Computed values

trigonal Cl1 I1 Sc2 Te2 (P3m1, trigonal); PET-OMAD-S+D3(BJ) (machine-learned potential); average volume per atom 27.2 Å³ per atom
HfTiO4 (P-421m); PBEsol (remark: without LO-TO splitting); highest-frequency Γ mode without LO–TO splitting 801 cm⁻¹